{"formula": "clean tungsten (110) surface", "case": "WOCl4 adsorbed, 1.13 nm² periodic slab model", "xc": "transition-state theory on rev-vdW-DF2//r2SCAN+rVV10", "remark": "this method missed its lab check on desorption; the adsorbed molecule has a nearly broken bond", "Arrhenius E_des for intact molecular desorption at 250 °C [eV]": 4.60, "base-10 logarithm of the rate constant for desorption of the intact molecule in s⁻¹ at 150 °C": -36.6, "base-10 logarithm of the rate constant for desorption of the intact molecule in s⁻¹ at 250 °C": -26.1, "base-10 logarithm of the rate constant for desorption of the intact molecule in s⁻¹ at 350 °C": -19.0, "base-10 logarithm of the rate constant for desorption of the intact molecule in s⁻¹ at 450 °C": -13.9}
{"formula": "a-Si3N4 with 4.3 NH2/nm² and 4.3 NH/nm²", "case": "tricarbonyl(trimethylenemethane)ruthenium adsorbed on a full inhibitor layer of CF3COOH (bound by CF3COOH + NH2* → C2O2F3* + NH3; 3.4 per nm²), less one molecule per cell,, 1.16 nm² periodic slab model", "xc": "transition-state theory on r2SCAN+rVV10", "remark": "not checked against measurements; one patch of a glass that a learned potential made; the slab has a lower form; with estimated vibrations", "Arrhenius E_des for intact molecular desorption at 250 °C [eV]": 0.66, "lg(A/s⁻¹) for desorption of the undissociated molecule, T = 250 °C": 17.6, "base-10 logarithm of the rate constant for desorption of the intact molecule in s⁻¹ at 150 °C": 9.7, "base-10 logarithm of the rate constant for desorption of the intact molecule in s⁻¹ at 250 °C": 11.2, "base-10 logarithm of the rate constant for desorption of the intact molecule in s⁻¹ at 350 °C": 12.2}